MoTi2Ge2 (space group No. 12) by PBEsol => calculated Eg 0.00 eV
Nb2YCs3O8 (space group No. 164) by r²SCAN+D3(BJ) => volume per atom 20.2 Å3/atom
WNb2HfO10 (space group No. 99) by r²SCAN0 => calculated Eg 4.06 eV
W3S8O (space group No. 65), under 8 GPa by r2SCAN => calculated Eg 0.00 eV
MgBiSbF12 (space group P1), -1.5% biaxial strain in the (001) plane by r²SCAN+rVV10 => calculated Eg 3.49 eV
epsilon-CoSi, +3% uniaxial deformation along [111], cell otherwise fixed by PBEsol => elastic strain energy 11.40 meV atom⁻¹, uniaxial stress (tension positive) 11.09 GPa
Al3Ru2 (space group No. 139) by LDA => D(E) averaged from about 0.2 eV below to about 0.2 eV above EF 0.283 states/eV per atom
Hg4BeS3Te2 (space group No. 160) by HSE06 => volume per atom 27.0 Å3/atom
TiAs2S6 (space group No. 146), (0001) in-plane biaxial strain of +0.75% by HSE06+D3 (remark: without LO-TO splitting) => ω_max(Γ) 423 cm-1
ScCu2Al (space group Fm-3m) by r2SCAN => bulk resistivity at room temperature 13.4 μΩ-cm
PbCsO6I (space group No. 149), under 10 GPa by PBEsol (remark: without LO-TO splitting) => ω_max(Γ) 694 cm-1
B2Cl3I3 (space group No. 6), under 1.5 GPa by HSE06+D3 => length of lattice vector a 6.337 Å, b-axis lattice constant 6.729 Å, lattice parameter c 6.491 Å, density ρ 3.464 g/cm^3, mean nearest-neighbour (NN) spacing 1.869 Å, shortest Cl–neighbor distance in the first coordination shell 1.722 Å
SnInAu6 (space group No. 225) by PBEsol => D(E) averaged from about 0.2 eV below to about 0.2 eV above EF 0.325 states/eV per atom
NiBa3O4 (space group No. 167), [11-20] axis strained uniaxially by +1.2% by r2SCAN => average Poisson strain -0.385 %
Ba2ZnCu (space group P4/mmm) by LDA => volume per atom 29.0 Å3/atom
Ni3Ga (space group Pm-3m) by LDA => magnetic moment 0.15 Bohr magnetons per atom; vs experimental value: Ni3Ga (Pm-3m): saturation moment per atom 0.122 μB (doped with 1 at.% Fe; printed per Fe atom, magnetization)
ZnMgO2 (space group No. 59), (100) in-plane biaxial strain of -0.75% by rigid-ion Morse (force field) => elastic strain energy 1.194 meV atom⁻¹, ⟨σ∥⟩ (tension positive) -2.780 GPa
Cu2CdPbS4 (space group I-42m) by r2SCAN => D(E) averaged from about 0.2 eV below to about 0.2 eV above EF 0.209 states/eV per atom
Cd2NaCsSb2 (space group No. 164) by WC => lowest Γ-point phonon frequency excluding acoustic modes (imaginary reported as negative) 46.56 cm-1
Te4O4SeS3 (space group No. 8) by HSE06+D3(BJ) => calculated Eg 2.14 eV
PbZn6S6Se (space group No. 160) by r2SCAN => density ρ 4.758 g/cm^3, mean nearest-neighbour (NN) spacing 2.380 Å, length of lattice vector a 3.875 Å, lattice parameter c 70.11 Å, average distance from the Pb site to its 4 nearest neighbors 2.840 Å
Sc2Si2O7 (space group P21/c), on the lattice of Y2Si2O7 by r²SCAN+D3(BJ) => calculated direct gap Eg,dir 4.734 eV
Sr5Ba3Si16 (space group No. 6) by vdW-DF3-opt1 (remark: doubtful: it includes the strain energy of another functional's geometry) => ΔH_mix relative to BaSi2 (Pnma) and SrSi2 (Pnma) 29.16 meV atom⁻¹
FrLiCdTeSe (space group C2221) by PBEsol => speed of sound (shear waves, polycrystal) 1.401 km s⁻¹, elastic Debye temperature θD 148.0 K